DFT results

When Al diffusion along the Σ13 (510)[001] symmetric tilt grain boundary in bcc Mo is calculated with r2SCAN (remark: this method missed its lab check), the substitutional Al energy relative to the most stable Al site there is 0.00 eV, the relative energy of the substitutional Al–vacancy pair on Mo sites, referenced to the most stable Al state there is 1.16 eV and the relative energy of the Al interstitial or interstitialcy, referenced to the most stable Al state there is 0.78 eV.